Simulation summary

We ran TM on intermetallic ZrAu₂Al in Fm3̄m, #225 and found that its electronic DOS in a window of about ±0.4 eV centered on the Fermi energy is 0.361 states/eV per atom.
When Pb(Al) (next to 6 Al, 3 Hf and 3 Nb) in Hf₃NbAl₂C₂ (hafnium niobium aluminum carbide) in P3m1, #156 (site fraction 1/8) is calculated with AM05, the electronic DOS in a window of about ±0.4 eV centered on the Fermi energy is 0.326 states/eV per atom.
When O substituting for C (site 1 of 2) in Ti5V2C3 in R-3m (1 in 12) is calculated with BEEF-vdW (remark: doubtful: the cells may differ in a second way, such as a distortion that only some of them made, so their differences needn't come from the stated change), the electronic DOS in a window of about ±0.4 eV centered on the Fermi energy is 0.842 states/eV per atom.
When Ga(Pt) in intermetallic Sc₄PtAu₂Zn in R3̄m, #166 (site fraction 1/4) is calculated with DFT-LDA, the electronic DOS in a window of about ±0.4 eV centered on the Fermi energy is 0.809 states/eV per atom.
We ran HSE06 hybrid DFT on NiAs-type SnPt and found that its electronic DOS in a window of about ±0.4 eV centered on the Fermi energy is 0.314 states/eV per atom.
We ran r²SCAN+SOC on Ru substituting for Rh in VRh2Ga in P4/mmm (1 in 16) (remark: doubtful: the cells may differ in a second way, such as a distortion that only some of them made, so their differences needn't come from the stated change) and found that its electronic DOS in a window of about ±0.4 eV centered on the Fermi energy is 0.621 states/eV per atom.
We ran DFT (PBEsol) on Re substituting for Sn in fluorite-type PtSn2 in Fm-3m (1 in 16) and found that its electronic DOS in a window of about ±0.4 eV centered on the Fermi energy is 0.457 states/eV per atom, its spin polarization near E_F is 0.38 %, its M_tot per cell is 1.119 μB and its largest local magnetic moment (spin contribution) is 0.749 μB.
When V(W)⁰ (site 2 of 2) in intermetallic TaNbW₂Co₁₂ in P3m1, #156 (48 atoms/cell) is calculated with r²SCAN+rVV10, the electronic DOS in a window of about ±0.4 eV centered on the Fermi energy is 0.683 states/eV per atom, the spin polarization near E_F is -42.88 %, the M_tot per cell is 23.44 μB and the largest local magnetic moment (spin contribution) is 1.384 μB.
When Ni(Cu) in intermetallic SrAu₂Cu in R3̄m, #166 (site fraction 1/8) is calculated with BEEF-vdW, the electronic DOS in a window of about ±0.4 eV centered on the Fermi energy is 0.352 states/eV per atom.
We ran WC on intermetallic CeAgCd₂ in Fm3̄m, #225 and found that its electronic DOS in a window of about ±0.4 eV centered on the Fermi energy is 2.169 states/eV per atom, its spin polarization near E_F is 56.57 % and its largest local magnetic moment (spin contribution) is 0.709 μB.
When alpha-WP₂ is calculated with r²SCAN-L, the electronic DOS in a window of about ±0.4 eV centered on the Fermi energy is 0.331 states/eV per atom.
When WGeSi in I4mm is calculated with r2SCAN meta-GGA, the electronic DOS in a window of about ±0.4 eV centered on the Fermi energy is 0.162 states/eV per atom.